First-principles data

At the r²SCAN+rVV10 level, the (211) surface of In2SiTe in I-42d shows a surface energy of 0.67 J/m².
At the r2SCAN level, the (010) surface of barium zinc pyrophosphate (BaZnP2O7) in P-1 shows an ionization potential of 7.48 eV.
According to HSE06+D3, indium monoselenide (InSe) in R3m has a calculated band gap of 1.13 eV. Experimentally, it has a band gap of 1.25 eV (γ, single crystal, 298 K, PL peak energy, exfoliated multilayer flake about 20 nm thick, photoluminescence).
At the r²SCAN+rVV10 level, CdGe2I6 in P-31m shows a bulk modulus of 18 GPa.
According to r2SCAN, In26AlP27 in F-43m has an electronic permittivity by r2SCAN of 9.49.
According to r2SCAN, the (113) surface of AlPd6Nb in P4/mmm has a surface energy of 1.62 J/m².
According to HSE06, Cu2Ga2Te3Se in C2 has a calculated band gap of 1.34 eV.
At the r2SCAN level, the (10-14) surface of Sr2ZrSnB4O12 in R-3 shows an ionization potential of 7.43 eV.
At the LDA level, the (111) surface of NdPt3 in Pm-3m shows a surface energy of 1.75 J/m².
At the r2SCAN level, the (110) surface of AlIr5Sc2B2 in P4/mbm shows a work function of 4.11 eV.
According to r²SCAN+rVV10, MgCs4Br6 in R-3c has a calculated band gap of 4.56 eV.
At the r²SCAN+U level, the (112) surface of cobalt chromate (CoCrO4) in Cmcm shows an adsorption energy of H2O on a metal or metalloid ion of -0.79 eV, an adsorption energy of NH3 on a metal or metalloid ion of -1.15 eV and an adsorption energy of H2O on a metal or metalloid ion less that of NH3 of 0.36 eV.
According to r2SCAN, the (111) surface of Ca7Zr8SbB16O48 in P-1 has a surface energy of 0.72 J/m².
According to r2SCAN, Ca9Ge3O2 in P-3m1 has a shear modulus of 45 GPa and a Young's modulus of 105 GPa.
At the the study of adsorption in the RPA (on RPBE's orbitals and structures) level, the (0001) surface of GaPt3B in R32 shows an energy of CO on one atom less that at its best other site, in the RPA of -0.13 eV.
At the r²SCAN+rVV10 level, Tl13Na4Rb6 in Im-3 shows a density of 6.93 g/cm³, an energy above competing phases of -17 meV/atom, a cohesive energy of 1.93 eV/atom and a states at Fermi level of 0.65 per eV per atom.
According to r²SCAN+rVV10, rock-salt hafnium nitride in Fm-3m has a density of 13.89 g/cm³, an energy above competing phases of 38 meV/atom, a cohesive energy of 7.71 eV/atom and a states at Fermi level of 0.30 per eV per atom. Experiment gives it a density of 13.84 g/cm³ (fcc, theoretical density) and a cohesive energy of 371 kcal/mol, or 8.04 eV per atom.
According to r2SCAN, ScMg3O4 in Pm-3m has an energy of formation of -2.85 eV per atom.
According to HSE06, SnCdAg2SeS3 in Cm has a calculated least direct gap of 1.12 eV and a calculated band gap with spin-orbit coupling of 1.12 eV.
According to r2SCAN, BiAsS3 in Pnma has a density of 5.11 g/cm³, an energy above competing phases of 51 meV/atom and a cohesive energy of 3.03 eV/atom.
At the RPBE level, the (111) surface of ZnRu4P2 in Pnma (remark: perhaps lowered by a distortion) shows a surface energy of 1.57 J/m².
According to r2SCAN, the (11-21) surface of LaNiZn in P-62m (no spin) has a surface energy of 1.02 J/m².
According to r2SCAN, CuPSe in Pnma has a volume of 19.3 Å³ per atom.
According to r²SCAN+rVV10, the (013) surface of PbMgCa in Pnma has a work function of 3.55 eV.